Simulation summary

Crystal; Case; Functional; Remark; Solute binding energy at the most stable site relative to a substitutional site in bulk Al3Sc, negative if bound [eV]
Mn substituting for Al at the Σ5 (310)[001] symmetric tilt grain boundary in L12 Al3Sc; one solute atom per 1.06 nm²; DFT-PBEsol; not checked against measurements; -1.32